Simulation summary

We ran r2SCAN+rVV10 on I4/mmm Sm2O2Te(102) on Pm-3m SrTiO3(100) and found that its interface separation energy is 1.77 J/m^2, its shortest interatomic distance across the interface is 1.88 Å and its interface dipole is -0.65 eV. When PbTiO3(110) [Pm-3m] covered by Co2MnSi(110) [Fm-3m] is calculated with r2SCAN+rVV10, the shortest interatomic distance across the interface is 1.85 Å and the interface dipole is 0.79 eV. When Ga0.8125Al0.1875N/Ga0.9375Al0.0625N grown on GaN(0001) is calculated with HSE06 + SOC, the conduction-band offset (Ga0.9375Al0.0625N minus Ga0.8125Al0.1875N) is -0.131 eV, the calculated bandgap of Ga0.8125Al0.1875N is 3.572 eV and the calculated bandgap of Ga0.9375Al0.0625N is 3.346 eV. When the largely disordered Hf3Ca–a-HfO2 interface, interfacial oxygen 4.5 nm⁻² is calculated with r2SCAN (remark: a learned potential made the glass), the electrode work function (WF) after interface cleavage is 3.217 eV.